Formula & Symmetry & Functional & Result & experimental value \\
\hline
LiRuAs & P$\bar{6}$2m & DFT-r2SCAN & formation enthalpy -0.46 eV/atom & - \\
Be2Zn3STe4 & R3m & DFT-HSE06 & calculated band-gap energy 1.87 eV & - \\
CaAl$_2$O$_4$ & Cmcm & DFT-r2SCAN & lowest ω$_{opt}$(Γ) (< 0 if imaginary) 89.84 cm-1; ⟨ε$_∞$⟩ 3.354; static refractive index n(0) averaged over directions 1.831 & CaAl2O4 (P21/c): refractive index = 1.643 (at 589 nm, single value) \\
TiAl3-type Pd$_3$In & I4/mmm & DFT-PBEsol & mean atomic volume 15.6 Å³/atom & - \\